formula	symmetry	functional	mean imaginary dielectric constant ε₂ due to interband transitions at wavelengths of 800 to 2500 nm
Sc-Nb-Fe compound ScNbFe$_2$	P4/mmm, tetragonal	DFT (r2SCAN)	39
Ti$_4$MoC$_4$N	R$\bar{3}$m, rhombohedral	DFT (r2SCAN)	32
bismuth indium telluride Bi$_2$In$_2$Te$_5$	P$\bar{3}$m1, trigonal	r2SCAN+rVV10	29
Cu-Ag-Au compound CuAgAu$_3$	C2/m, monoclinic	DFT (r2SCAN)	21
Nb-Pd-Sn compound NbPd$_9$Sn$_2$	P4/mmm, tetragonal	DFT (r2SCAN)	48
Pd8Sb2Se	C2/m	DFT (r2SCAN)	40
EuSnP	P4/nmm	r2SCAN+rVV10	20
Ca-Cu-Au compound CaCuAu$_4$	C2/m, monoclinic	DFT (r2SCAN)	41
cubic ReO3	Pm-3m	DFT (r2SCAN)	1.0
barium gallium germanide Ba$_2$Ga$_2$Ge	C2/m, monoclinic	DFT (r2SCAN)	19
ZrTiCS	P-6m2	DFT (r2SCAN)	35
tungsten aluminum silicide WAlSi	P3$_2$12, trigonal	DFT (r2SCAN)	12
AgSb$_4$Se$_7$	P$\bar{3}$m1, trigonal	r2SCAN+rVV10	12
Hf-Ir-Pt-Zn compound HfIrPtZn	I$\bar{4}$m2, tetragonal	DFT (r2SCAN)	12
Pd-Pt-Cu compound Pd$_4$PtCu$_3$	Pmma, orthorhombic	DFT (r2SCAN)	63
Pt-Ag-Au compound PtAg$_8$Au$_2$	Immm, orthorhombic	DFT (r2SCAN)	34
Ta-Pd-Ga compound TaPd$_{12}$Ga$_3$	P4/mmm, tetragonal	DFT (r2SCAN)	34
Sc2Co2Si	Immm	DFT (r2SCAN)	30
V5Mo2Rh	I4/mmm	DFT (r2SCAN)	64
Sr-Cu-Au-Sn compound Sr$_2$CuAu$_6$Sn	C2/m, monoclinic	DFT (r2SCAN)	38
Y$_2$Os$_2$Ge$_2$B	C2/m, monoclinic	DFT (r2SCAN)	18
titanium tin nitride Ti$_6$SnN	R$\bar{3}$m, rhombohedral	DFT (r2SCAN)	31
yttrium tin arsenide Y$_2$SnAs	Cmcm, orthorhombic	r2SCAN+rVV10	13
nickel zinc nitride Ni$_4$ZnN	C2/c, monoclinic	DFT (r2SCAN)	36